DFT results

According to r2SCAN+rVV10, the reaction O-[C6H11]* + Ru(EtCp)2 → O-Ru(EtCp)* + [C6H11]EtCp (Ru(EtCp)2 = bis(ethylcyclopentadienyl)ruthenium) at a full inhibitor layer of 3-hexyne (bound by hexyne + H* → C6H11*; 3.0 per nm²), less one molecule per cell, on hydroxylated ZrO2(-111) in the monoclinic phase, with 4.5 bridging OH/nm² (1.33 nm² surface unit cell) (remark: not checked against measurements; other bonds change too; the reference layer relaxed to a lower form) has a reaction energy from the separated reactants to the adsorbed products of 1.68 eV. At the optB88-vdW//rev-vdW-DF2 level, NH2(a) → NH(a) + H(a) on the Co(0001) facet (remark: not checked against measurements) shows a reaction energy for separately adsorbed reactants and products of -0.42 eV. According to rev-vdW-DF2, the decomposition of adsorbed Co(cyclo[CCHCHCHCH])(CO)2 to adsorbed Co(CO)2 and adsorbed cyclo[CCHCHCHCH] on the Al/Co termination of CoAl(110) (remark: this method puts whole depositions too far uphill) has a reaction energy for separately adsorbed reactants and products of 0.66 eV. At the rev-vdW-DF2 level, MoBr4(ads) → MoBr3(ads) + Br(ads) on Mo(110) at an I precoverage of 5.3 nm⁻² (1.12 nm² surface supercell) (remark: this method puts whole depositions too far uphill; the layer rearranges into a higher form than its reference, and a lower one may exist) shows a reaction energy for separately adsorbed reactants and products of -0.75 eV. At the rev-vdW-DF2//r2SCAN+rVV10 level, the reaction Ge-H* + aniline → Ge-NHPh* + H2 on (2×1)-reconstructed Si0.5Ge0.5(100) with each dimer atom capped by one H (1.22 nm² surface unit cell) (remark: not checked against measurements; one random arrangement of the alloy) shows a ΔE_r for non-interacting reactants going to non-interacting products of -0.08 eV. At the optB88-vdW//r2SCAN+rVV10 level, the reaction Ta(NMe2)5 → Ta(NMe2)4* + NMe2* (Ta(NMe2)5 = pentakis(dimethylamido)tantalum) at a full inhibitor layer of bis(dimethylamino)dimethylsilane (bound by SiMe2(NMe2)2 → SiC6H17N2* + ½ H2; 1.9 per nm²), less one molecule per cell, on clean (0001) facet of Ru (1.57 nm² surface unit cell) (remark: not checked against measurements; the inhibitors move aside, over an unknown barrier) shows a reaction energy from the separated reactants to the adsorbed products of -1.00 eV. At the optB88-vdW//rev-vdW-DF2 level, the reaction chain-C6* → 2 CCC* on Si-terminated tetragonal MoSi2(112) (chain-C6: a chain of bare carbon atoms) (remark: not checked against measurements; the surface itself rearranges) shows a reaction energy for separately adsorbed reactants and products of 0.40 eV. According to HSE06-D3(BJ)//r2SCAN+rVV10 with a ωB97M-V cluster correction, the etch step H(g) → H (on its neighbour Si), with the surface's Si-Si parted (the first reaction of H• near the Si-Si back bond of (*Si)2(*SiF)SiF) on (2×1) Si(100) with F on every dimer atom, one each (surface unit cell of 1.18 nm²) (remark: not checked against measurements) has a reaction energy from the separated reactants to the product of -0.93 eV.